[RPBE//rev-vdW-DF2] BBr3* → BBr2* + Br* on Mo(111) (remark: a reactant or product has no intact minimum): reaction barrier measured from the adsorbed reactant = 0.00 eV, E_a,app (from the gas-phase reactant) = -1.93 eV
[r²SCAN+rVV10//rev-vdW-DF2] the reaction RuO4* → RuO3* + O* on Ru(0001) precovered with 7.9 NH per nm², 1.02 nm² cell (remark: the same calculation in rev-vdW-DF2 missed its lab check on clean surfaces' barriers; the layer rearranges into a higher form than its reference, and a lower one may exist; an adsorbed state may be short-lived): reaction barrier measured from the adsorbed reactant = 0.14 eV
[r²SCAN+rVV10//rev-vdW-DF2] reaction Ir(CH2CHCHCH2)(Cp)* → Ir(Cp)* + CH2CHCHCH2* on Ir(211) (remark: the same calculation in rev-vdW-DF2 missed its lab check): reaction barrier measured from the adsorbed reactant = 0.16 eV, E_a,app (from the gas-phase reactant) = -4.94 eV
[r²SCAN+rVV10//rev-vdW-DF2] surface reaction HCOOH(ads) → HCO(ads) + OH(ads) on CO-covered Rh(111) (6.0 CO per nm²), in-plane cell area 1.01 nm² (remark: the same calculation in rev-vdW-DF2 missed its lab check on clean surfaces' barriers; the barrier may be too high, as the path starts above the reactants' lowest state; the slab's lower magnetic state isn't used): reaction barrier measured from the adsorbed reactant = 0.71 eV, reverse activation energy relative to the separately adsorbed products = 0.71 eV